Formula & System & Theory & Remark & TS energy shift, covered minus clean surface, gas-referenced [eV] \\
\hline
CH$_{3}$OH* → CH$_{3}$O* + H* on acac-precovered Rh(111) (1.3 acac/nm²) & 1.57 nm² cell, acac: acetylacetonate & optB88-vdW//rev-vdW-DF2 & the same calculation in rev-vdW-DF2 missed its lab check on clean surfaces' barriers; the clean surface's cell may differ in width & -0.08 \\
adsorbed CH$_{3}$CH$_{2}$I → adsorbed CH$_{2}$CH$_{2}$I + adsorbed H on Ir(111) bearing 2.5 Me-amd ligands per nm² & 1.61 nm² cell, Me-amd: N,N'-dimethylacetamidinate & r2SCAN+rVV10//rev-vdW-DF2 & the same calculation in rev-vdW-DF2 missed its lab check on clean surfaces' barriers; the clean surface's cell may differ in width & 1.08 \\
HCHO(ad) → CH$_{2}$(ad) + O(ad) on Cp/Mo(110) (Cp precoverage 2.3 × 10¹⁴ cm⁻²) & A = 1.75 nm² & rev-vdW-DF2 & this method missed its lab check on clean surfaces' barriers; the clean surface's cell may differ in width & 0.07 \\
reaction Ru(CH2CHCH2)2(cod)* → Ru(CH2CHCH2)(cod)* + CH2CHCH2* on Ru(0001) precovered with 10.1 H per nm² & 1.59 nm² cell, cod: 1,5-cyclooctadiene & RPBE//rev-vdW-DF2 & the search may have missed a lower arrangement of the layer; the clean surface's value is doubtful & 0.28 \\
reaction Ni(dmap)2* → Ni(CH3N(CH3)CHCH(CH3)O)(dmap)* + H* on Ni/Si-terminated NiSi(111) precovered with 2.6 Si per nm² & 1.54 nm² cell, dmap: 1-dimethylamino-2-propoxide & rev-vdW-DF2 & this method missed its lab check on clean surfaces' barriers; the clean surface was searched harder than the layer; it binds differently on the clean surface & 2.91 \\
the reaction Ni(CH2CHCH2)2* → Ni(CH2CHCH2)* + CH2CHCH2* on Ni-terminated δ-Ni2Si(100) (axes b < a < c) precovered with 6.7 CH3 per nm² & 1.05 nm² cell & rev-vdW-DF2 & this method missed its lab check on clean surfaces' barriers; the layer rearranges into a higher form than its reference, and a lower one may exist; DFT didn't follow the whole path; it binds differently on the clean surface & 3.77 \\
bond scission in Si$_{2}$H$_{6}$* yielding SiH$_{3}$SiH$_{2}$* + H* on Si-terminated NbSi$_{2}$(10$\bar{1}$2) after adsorption of an additional 13.7 Si atoms nm⁻² & A = 1.53 nm² & r2SCAN+rVV10//rev-vdW-DF2 & the same calculation in rev-vdW-DF2 missed its lab check on clean surfaces' barriers; the layer has a lower arrangement that the search missed; it binds differently on the clean surface & 1.14 \\
the reaction Ni(CO)4* → Ni(CO)3* + CO* on Al/Ni-terminated NiAl(110) precovered with 4.3 CO per nm² & 0.94 nm² cell & RPBE//rev-vdW-DF2 & the clean surface was searched harder than the layer; the clean surface's value is doubtful & 0.81 \\
reaction Si2H6* → 2 SiH3* on Si-terminated PtSi(011) (axes b < a < c) precovered with 17.7 Pt per nm² & A = 1.58 nm² & r2SCAN+rVV10//rev-vdW-DF2 & the same calculation in rev-vdW-DF2 missed its lab check on clean surfaces' barriers; only an estimate, as no saddle converged; a reactant or product has no intact minimum; it binds differently on the clean surface & -0.53 \\
reaction Co(tmeda)Cl2* → Co(CH3N(CH3)CH2CHN(CH3)CH3)Cl2* + H* on Si-terminated CoSi2(111) precovered with 6.1 I per nm² & 1.49 nm² cell, tmeda: tetramethylethylenediamine & rev-vdW-DF2 & this method missed its lab check on clean surfaces' barriers; the barrier may be too high, as the path starts above the reactants' lowest state; the layer rearranges into a higher form than its reference, and a lower one may exist; the search may have missed a lower arrangement of the layer; the clean surface was searched harder than the layer; it binds differently on the clean surface; the clean surface's value is doubtful & 3.53 \\
the reaction SiHCl3* → SiHCl2* + Cl* on Si-terminated Mo3Si(110) precovered with 5.9 I per nm² & 1.35 nm² cell & RPBE//rev-vdW-DF2 & the layer rearranges into a higher form than its reference, and a lower one may exist; only an estimate, as no saddle converged; it binds differently on the clean surface; the clean surface's value is doubtful & 3.16 \\
the reaction IrCl(CO)3* + Al* → Ir(CO)3* + AlCl* on Al/Ir-terminated IrAl(110) precovered with 3.9 Al per nm² & 1.02 nm² cell & optB88-vdW//rev-vdW-DF2 & the same calculation in rev-vdW-DF2 missed its lab check on clean surfaces' barriers; only an estimate, as no saddle converged; the clean surface's cell may differ in width; the clean surface's value is doubtful; the top lies below the separated reactants or products & 0.41 \\
dissociation of adsorbed AlH(CH$_{3}$)$_{2}$ into adsorbed AlH(CH$_{3}$) and CH$_{3}$ on the Al-terminated θ-CuAl$_{2}$(001) surface bearing 2.2 hfac per nm² & 1.83 nm² cell, hfac: hexafluoroacetylacetonate & optB88-vdW//rev-vdW-DF2 & the same calculation in rev-vdW-DF2 missed its lab check on clean surfaces' barriers; counts from the reactant's rearranged layer; the search may have missed a lower arrangement of the layer; the clean surface's cell may differ in width & 0.01 \\
the reaction SiH3CH3* → CH3* + SiH3* on Si-terminated C54-TiSi2(111) precovered with 8.8 Br per nm² & 1.36 nm² cell & r2SCAN+rVV10//rev-vdW-DF2 & the same calculation in rev-vdW-DF2 missed its lab check on clean surfaces' barriers; the layer has a lower arrangement that the search missed; the surface itself rearranges; the search may have missed a lower arrangement of the layer; may include a further rebuilding of the surface; the layer is metastable; only an estimate, as no saddle converged; it binds differently on the clean surface & 1.75 \\
reaction SiH3CH3* → SiH2CH3* + H* on Si-terminated IrSi(011) (axes b < a < c) precovered with 4.4 PF3 per nm² & A = 1.57 nm² & rev-vdW-DF2 & this method missed its lab check on clean surfaces' barriers; the clean surface's value is doubtful & 0.26 \\
the reaction Ru(C6H6)(chd)* → Ru(chd)* + C6H6* on Al-terminated RuAl(100) precovered with 16.1 H per nm² & 1.61 nm² cell, chd: 1,3-cyclohexadiene & rev-vdW-DF2 & this method missed its lab check on clean surfaces' barriers; DFT didn't follow the whole path; it binds differently on the clean surface; the clean surface's value is doubtful & -1.36 \\